| crystal | symmetry | case | functional | remark | result |
|---|---|---|---|---|---|
| HfZrO4 | P21 | interstitial Fe, an ordered alloy | r2SCAN with HSE06 band edges | a lower state may be missing; less sure for a partly filled d or f shell; a charge may not be stable; the host's gap may be too narrow | charge-state transition level (+/0) referenced to the VBM 4.17 eV; donor ionization energy (+/0) 1.54 eV; acceptor ionization energy (0/−) 4.28 eV; charge-state transition level (0/−) under the CBM 1.42 eV |
| Rh(110) with one Rh atom 4.0 Å below the surface replaced by Ir | - | - | r2SCAN+rVV10 on rescaled rev-vdW-DF2 geometries | the same calculation in rev-vdW-DF2 missed its lab check on pure metals | Ir-for-Rh substitution energy vs. solid iridium and rhodium -0.07 eV; energy change on moving the impurity to this site from an equivalent site 5.2 Å below the surface -0.01 eV |
| O-vacancy defect near the HfO₂(100) (orthorhombic)/Al₂O₃ (amorphous) interface | - | site 2.8 Å deep in the orthorhombic HfO₂ layer from interface 2, bound to 4 Hf atoms | HSE06 | one site in one model; a nearby site is lower; a lower state of another sort isn't counted; this method missed its lab check | effective electron correlation energy, U_eff, of the defect in charge state +1 -0.08 eV |
| h-boron nitride | P6₃/mmc | Al_B–B_N, at the measured lattice, charge +1, spin 1/2, about Cs symmetry, nucleus: N with 3 B at 1.45 to 1.47 Å, 2.41 Å from the atom with the most spin, mean of 2 alike | HSE06 | - | spin-up minus spin-down p occupation in the atom's PAW sphere 0.019 electrons |
| amorphous In-Ga-Zn oxide (In:Ga:Zn = 4:1:1) | - | Ga atom (bonded to 5 O; 3.75 Å from the defect) at an O vacancy (charge +2; the missing O was bonded to 4 In; nearest metals In at 2.0 Å, In at 2.6 Å, In at 2.6 Å, In at 2.7 Å and In at 3.6 Å) | r2SCAN | not checked against measurements; a learned potential made the glass; includes a lasting rearrangement of the glass; without the cell's charged background, about 0.2 eV higher per unit of positive charge; with the core hole its sign may differ | Ga 1s binding energy shift without final-state effects, relative to the Ga average in the defect-free film 0.10 eV; initial-state chemical shift of the Ga 1s XPS binding energy from the same atom's defect-free value 0.09 eV |
| cyclo[CH₂CH₂CH₂CH₂CH]* → cyclo[CH₂CH₂CH₂CHCH]* + H* on the Al/Cu-terminated η2-CuAl(001) surface (axes b < c < a) | - | - | harmonic transition-state theory on optB88-vdW//rev-vdW-DF2 | the same calculation in rev-vdW-DF2 missed its lab check on barriers | log10 of the forward rate coefficient in s⁻¹ at 200 °C 2.4; log10 of the forward rate coefficient in s⁻¹ at 300 °C 4.3; log10 of the forward rate coefficient in s⁻¹ at 400 °C 5.6; base-10 logarithm of the per-site reverse rate constant in s⁻¹ at 300 °C and unit coverages 4.0 |
| the reactant complex of the gas-phase ligand exchange Sn(N(CH3)2)4 + SiH2Cl2 → Sn(N(CH3)2)3Cl + SiH2ClN(CH3)2 | - | singlet | ωB97X-D3(BJ) | - | relative entropy at 298 K and 1 bar (vs. separated reactants) -191.4 J/(mol K); nitrogen–silicon interatomic distance for the additional bond joining the reactants 2.24 Å; MBO of the extra N–Si bond between the two reactants 0.38; total Hirshfeld charge of the reactant 1 fragment 0.43 e |
| amorphous oxide of Ga and Zn in the atomic ratio 5:1 | - | O atom (bonded to 3 Ga; 3.00 Å from the defect) at interstitial H (charge +1; as a hydroxyl; nearest metals Ga at 2.4 Å, Ga at 2.4 Å, Ga at 2.8 Å, Ga at 3.0 Å and Ga at 3.1 Å) | r2SCAN | not checked against measurements; a learned potential made the glass; without the cell's charged background, about 0.2 eV higher per unit of positive charge; with the core hole its sign may differ | O 1s binding energy shift without final-state effects, relative to the O average in the defect-free film -0.10 eV; initial-state chemical shift of the O 1s XPS binding energy from the same atom's defect-free value 0.22 eV |
| amorphous In-Ga-Zn oxide (In:Ga:Zn = 3:2:1) | - | 17 O atoms (those within 4 Å of the defect) at an O vacancy holding two H (charge 0; as two H on metals; the missing O was bonded to 3 In and 1 Ga; nearest metals In at 2.1 Å, Ga at 2.2 Å, In at 2.4 Å, In at 2.4 Å and Ga at 3.7 Å) | r2SCAN | not checked against measurements; a learned potential made the glass | average initial-state O 1s BE shift vs. the same atoms in the defect-free cell -0.13 eV |
| cubic AuAl₂ (purple plague) | Fm3̄m | Co diffusion via vacancies, Al-substitutional, in a pair with V_Al, rich limits at Δμi = 0 or zero vacancy formation energy, whichever is reached first, without other compounds | optB86b-vdW on r2SCAN geometries | the same calculation in r2SCAN missed its lab check; diffusion in real samples may be far faster | activation energy of diffusion with equilibrium vacancies, Au-rich 1.77 eV; activation energy of diffusion with equilibrium vacancies, Al-rich 2.43 eV |
| o-Hf₀.₅Zr₀.₅O₂(100) on a-SiO₂ | - | Hf atom (bonded to 1 H at 1.90 Å and 7 O at 2.02 to 2.54 Å; bonded to the added H; 0.8 Å into the orthorhombic Hf0.5Zr0.5O2 from the interface) at an O vacancy with added 2 H (charge 0; 0.9 Å into the orthorhombic Hf0.5Zr0.5O2 from the interface) in a stack | HSE06 ΔSCF | atoms' shifts narrowly missed their lab check; one small model of the interface; the alloy is an ordered stand-in; the frozen core made Hf's shifts 21% too large in test molecules | Hf 4f binding-energy shift relative to the defect-free orthorhombic Hf₀.₅Zr₀.₅O₂ mean line 0.32 eV |
| amorphous In2O3 | - | O atom (bonded to 4 In; 3.28 Å from the defect) at interstitial H (charge +1; as a hydroxyl; nearest metals In at 2.6 Å, In at 2.7 Å, In at 3.1 Å, In at 3.3 Å and In at 3.4 Å) | r2SCAN | not checked against measurements; a learned potential made the glass; includes a lasting rearrangement of the glass; without the cell's charged background, about 0.2 eV higher per unit of positive charge; with the core hole its sign may differ | O 1s binding energy shift without final-state effects, relative to the O average in the defect-free film 0.10 eV; initial-state chemical shift of the O 1s XPS binding energy from the same atom's defect-free value -0.11 eV |
| 4H-silicon carbide | - | Mg_Si–Mg_Si, hexagonal and quasi-cubic Si sites, net spin 2 μB at charge 0 and 3 μB at charge -1, metastable configuration at charge -1 | r2SCAN | the spin is unsure; may be a broken-symmetry spin state; such values missed their lab check | emission linewidth at 0 K for electron capture by the 0 charge state 0.28 eV |
| hydroxyl-terminated α-Al₂O₃(0001) at a bridging OH coverage of 15.3 nm⁻² | - | surface O atom (bonded to H and 2 Al, and to Al of the adsorbate; donating 2 H bonds to O; 0.2 Å above the adsorbate-free surface's top heavy atom) beside intact adsorbed Al2Me6, coverage 0.73 × 10¹⁴ cm⁻² | r2SCAN on r2SCAN+rVV10 geometries | partly dissociated, with a bond stretched by over 18% | ground-state partial charge on O from Bader analysis -1.57 e; QTAIM charge of O in the presence of the core hole, including the hole's charge -0.97 e |
| a shorted capacitor of polar (Pca21) Hf0.5Zr0.5O2 (001) between Cu(111) electrodes | - | 8 cation planes thick, ordered alloy, fcc Cu strained to fit the film, abrupt single-domain model, polarization counted from cubic fluorite, polarized from bottom to top, with one O moved from the film's outermost layer into the electrode at the bottom interface, one per 79 Å², neutral cell | LDA on r2SCAN+rVV10 geometries | the same calculation in r2SCAN+rVV10 missed its lab check; the moved atom left the layer that it was put in; includes the electrode's rearranging | energy to remove that O from the film and insert it into the electrode 0.41 eV |
| Zn-on-Hf substitutional defect near the amorphous HfO₂/amorphous InGaZn₄O₇ heterointerface | - | at a depth of 5.9 Å in amorphous HfO₂ from interface 1, 6-fold coordinated by O | TASK | one site in one model; a metastable level in HSE06; the same calculation in HSE06 missed its lab check | defect level (-1/-2) above EV of a-InGaZn₄O₇ 0.42 eV |
| InMe3 adsorbed on bare Ni(100) | - | coverage 1.04 per nm², reacted: split into InCH3 (on Ni) and 2 × CH3 (on Ni), 2 In-C bonds opened | rev-vdW-DF2 | the same calculation in r2SCAN+rVV10 missed its lab check; other products may be lower | E_ads for reactive adsorption from the gas phase (negative if exothermic) -2.94 eV |
| gaseous Ru(CO)4(py)⁻ | - | doublet, in loosely held pieces, anion of: tetracarbonyl(pyridine)ruthenium | ωB97X-D3(BJ) | - | shortest ruthenium–carbon distance 1.882 Å; ruthenium–nitrogen distance 6.940 Å |
| zinc in place of an tungsten atom in amorphous W₆₄B₂₀N₁₆ | - | averaged over sites | RPBE on r2SCAN geometries | not checked against measurements; a learned potential made the glass; only 1 site gave a value; sites were chosen for an easy hop of the host's atom | Eb(solute–V_W), neighbouring pair, positive for attraction 0.54 eV; energy barrier for hopping into an adjacent W vacancy 0.17 eV; vacancy-mechanism activation energy referenced to W self-diffusion, ΔEm − Eb with Eb positive for attraction -1.15 eV |
| the aqueous cleavage of the B-N bond of B(NH2)2-NHB(NH2)2 (a cluster model of boron nitride) by water (helped by H3PO4) | - | 3 further explicit waters, etchant at 1 mol/L, associative path | ωB97M-V/SMD//B3LYP-D4 | this method missed its lab check | ΔG(INT3, adduct) vs. separated reactants at 25 °C -54.2 kJ mol⁻¹; free energy of TS4 (3 hydrogen transfers) relative to the isolated reactants at 25 °C 11.5 kJ mol⁻¹; Gibbs free energy of the fourth intermediate (adduct) relative to the separated reactants at 25 °C -38.7 kJ mol⁻¹; Gibbs free energy at 25 °C of the fifth transition structure (breaking B–N bond) referenced to the infinitely separated reactants -2.7 kJ mol⁻¹; relative free energy of the product complex (PC) at 25 °C, with the sum of the isolated reactants set to zero -78.9 kJ mol⁻¹ |
| monoclinic Al₇BN₈ | Cm | Ag_B, atomically ordered alloy | HSE06 | - | 0–0 transition energy for electron capture starting from charge state -1 3.12 eV; structural relaxation energy after a defect of charge -1 captures an electron 0.65 eV; mean phonon energy ħω for electron capture at q = -1 78 meV; lower bound on the electron–phonon coupling strength (Huang–Rhys S) for electron capture at defect charge -1 8.4; classical CC-diagram barrier to nonradiative electron trapping by a defect of charge -1 2.34 eV; luminescence band maximum for radiative capture of an electron by the defect with charge -1 2.47 eV |
| cubic C (carbon) | Fd3̄m | (110) face, C atom 0.61 Å beneath the outermost atom of a slab with a stepped cut, thickness 18.9 Å, in-plane cell 2.52 Å × 7.12 Å | r2SCAN | - | net Bader charge -0.04 e; closest C–C separation 1.437 Å; on-site magnetic moment m 0.03 μB |
| an As dangling bond (backed by one As, one Ga and one In) with added Cl near the interface of Al2O3 on As-terminated In0.5Ga0.5As(001) | - | 1.3 Å into the In0.5Ga0.5As from interface 2, the lower As-terminated (001) face of In0.5Ga0.5As against Al2O3 | TASK | one site in one model; a lower structure may be missing; the passivant doesn't stay bonded at the defect; the defect moves or rebonds away from this site; the same calculation in HSE06 missed its lab check | E(-1/-2) − EV, with EV of In₀.₅Ga₀.₅As 0.33 eV |
| V_O–H complex with a single H in low-density a-InGaZnO₄ (density 5.24 g/cm³) | - | averaged over 3 sites with In2Zn2 surroundings | HSE06 | a learned potential made the glass; not checked against measurements | lowest activation energy for one-step transfer of H from metal to oxygen forming OH, charge +1 1.18 eV |
| dissociation of adsorbed (CH₃)₃CNH₂ into adsorbed CH₃C(CH₂)(CH₃)NH₂ and H on Mo(110) with 1.7 preadsorbed ethylbenzene molecules per nm² | - | 1.75 nm² cell, PhEt: ethylbenzene | r2SCAN+rVV10//rev-vdW-DF2 | the same calculation in rev-vdW-DF2 missed its lab check on clean surfaces' barriers; the layer rearranges into a higher form than its reference, and a lower one may exist; the search may have missed a lower arrangement of the layer; any barrier to entering the layer is left out | Ea,app (from the gas-phase reactant) -0.34 eV |
| amorphous In-Ga-Zn oxide (In:Ga:Zn = 2:3:1) | - | O atom (bonded to 1 In, 1 Ga and 2 Zn at 1.84 to 2.37 Å), defect-free, quenched sample 6 | LAK on r2SCAN geometries | such values missed their lab check; a learned potential made the glass | ¹⁷O quadrupolar coupling constant C_Q -2.75 MHz |
| bixbyite yttrium oxide | - | Al_Y, Y site, CN = 6 (O), d_avg = 2.28 Å, M = 2 μB (q = +2), 1 μB (q = +1) | DD-r2SCAN | such values missed their lab check | Franck–Condon relaxation energy in charge state +2 after a vertical transition from charge state +1 1.26 eV; S (q = +2, from the q = +1 geometry) 33; accepting-mode phonon energy ħΩ for charge state +2, along the +2/+1 configuration coordinate 34 meV; Franck–Condon relaxation energy in charge state +1 after a vertical transition from charge state +2 1.37 eV; S (q = +1, from the q = +2 geometry) 33; accepting-mode phonon energy ħΩ for charge state +1, along the +2/+1 configuration coordinate 36 meV |
| bare monoclinic HfO2(-111) | - | surface Hf atom (bonded to 6 O, and to C of the adsorbate; 1.3 Å below the adsorbate-free surface's top heavy atom) beside intact adsorbed hexafluorobutadiene, coverage 0.76 per nm² | HSE06 ΔSCF on r2SCAN+rVV10 geometries | its lab check passed, but had no case like this; at best metastable, as a reacted form is lower; less sure for a transition metal in a compound | Hf 4f7/2 BE shift from the substrate signal -0.31 eV |
| the reaction (CH3)2NNH2* → CH3N(CH2)NH2* + H* on Ru(0001) precovered with 2.5 acac per nm² | - | 1.59 nm² cell, acac: acetylacetonate | optB88-vdW//rev-vdW-DF2 | the same calculation in rev-vdW-DF2 missed its lab check on clean surfaces' barriers; any barrier to entering the layer is left out | Ea,app (from the gas-phase reactant) -0.76 eV |
| an O vacancy with added 2 F near the interface of monoclinic HfO2(001) on amorphous SiO2 | - | 0.6 Å into the amorphous SiO2 from interface 1 | r2SCAN | one site in one model; not checked against measurements | passivation energy gain relative to 2 free F atoms (positive = bound), for charge +2 both with and without the added atoms 5.29 eV; passivation energy gain relative to 2 free F atoms (positive = bound), for charge +1 both with and without the added atoms 9.15 eV; passivation energy gain relative to 2 free F atoms (positive = bound), for charge 0 both with and without the added atoms 11.53 eV; passivation energy gain relative to 2 free F atoms (positive = bound), for charge -1 both with and without the added atoms 11.46 eV; passivation energy gain relative to 2 free F atoms (positive = bound), for charge -2 both with and without the added atoms 12.28 eV; binding energy (positive if bound) relative to 2 free F atoms (Fermi level at the VBM of monoclinic HfO2) 5.29 eV |
| amorphous oxide of Ga and Zn in the atomic ratio 1:5 | - | Ga atom (bonded to 4 O; 3.97 Å from the defect) at interstitial H (charge -1; as a hydroxyl; nearest metals Zn at 2.5 Å, Zn at 2.6 Å, Zn at 2.7 Å, Zn at 2.8 Å and Zn at 2.9 Å) | r2SCAN | not checked against measurements; a learned potential made the glass; metals trap two of the electrons, and in HSE06 such forms are almost never as stable as charge +1; includes a lasting rearrangement of the glass; without the cell's charged background, about 0.2 eV higher per unit of positive charge; with the core hole its sign may differ | Ga 1s binding energy shift without final-state effects, relative to the Ga average in the defect-free film -0.16 eV; initial-state chemical shift of the Ga 1s XPS binding energy from the same atom's defect-free value -0.08 eV |
| ZnO (zinc oxide) | - | N_O–V_O, charge +1, Cs symmetry, local vibrational mode: the 3rd highest of 3 found about its light atoms, mostly of atoms other than the defect's N, in a phonon gap | PBEsol at r2SCAN's lattice | its lab check passed, but had no case like this | harmonic frequency 272 1/cm |